{"formula": "amorphous In-Zn oxide (In:Zn = 2:1)", "case": "H atom (of a hydroxyl; nearest O at 0.986 and 1.75 Å; its O has In at 2.19 Å (which has 6 O), In at 2.23 Å (5 O), In at 2.23 Å (5 O)) at interstitial H (charge +1; as a hydroxyl; nearest metals Zn at 2.3 Å, In at 2.6 Å, In at 2.7 Å, In at 2.7 Å and In at 2.8 Å)", "xc": "r²SCAN", "remark": "such values missed their lab check, which had only other elements; a learned potential made the glass; the structure isn't a minimum in HSE06", "²H quadrupole coupling constant C_Q [MHz]": 0.224, "asymmetry ηQ of the quadrupole coupling tensor": 0.05}
{"formula": "reaction 3/2 ScCp2Cl(g) + SiH4(g) → ScSi(s) + 1/2 ScCl3(g) + 3 CpH(g) + 1/2 H2(g)", "xc": "optB88-vdW//rev-vdW-DF2", "remark": "this method missed its lab check, putting depositions too far uphill", "reaction energy (electronic) [eV]": 2.62, "reaction free energy at 200 °C with each gas at 1 bar [eV]": 1.57, "reaction free energy at 300 °C with each gas at 1 bar [eV]": 1.34, "reaction free energy at 400 °C with each gas at 1 bar [eV]": 1.12}